Simulation summary

According to PET-OMat-S (machine-learned potential), a neutral Fe vacancy in LiFeAs in P4/nmm (24-atom cell, from the pure elements) has a formation energy of 0.7 eV.